First-principles data

MgY2Au, thin (110)-oriented layer, roughly 8 Å in thickness, outermost Au sites occupied by Hg by v2-sregTM => average DOS within approximately ±0.2 eV of the Fermi level 1.245 states/eV per atom
V5Si3 (I4/mcm, tetragonal), (101) slab, 4.2 Å thin film by DFT (PBEsol) => average DOS within approximately ±0.2 eV of the Fermi level 0.941 states/eV per atom
HfZrAg (I4mm, tetragonal) by r2SCAN+SOC => average DOS within approximately ±0.2 eV of the Fermi level 0.434 states/eV per atom, average band velocity magnitude at E_F 4.522 10⁵ m/s
Ti3MoIr2 (Cmmm, orthorhombic), (100) slab, 8.7 Å thin film by DFT (r2SCAN) => average DOS within approximately ±0.2 eV of the Fermi level 0.657 states/eV per atom
NbMo2Se4Te2 (Cm) by rVV10 => average DOS within approximately ±0.2 eV of the Fermi level 0.568 states/eV per atom
ordered Hf1.5Zr0.5BiAs (P3m1, trigonal), (11-20) slab, 7.8 Å thin film by hybrid DFT (HSE06) => average DOS within approximately ±0.2 eV of the Fermi level 0.509 states/eV per atom
Co4InS8 (F-43m, cubic), (001) slab, 14.4 Å thin film by DFT-LDA => average DOS within approximately ±0.2 eV of the Fermi level 0.510 states/eV per atom
CoGe2 (I4/mcm, tetragonal), (101) slab, 9.4 Å thin film by BLYP => average DOS within approximately ±0.2 eV of the Fermi level 0.620 states/eV per atom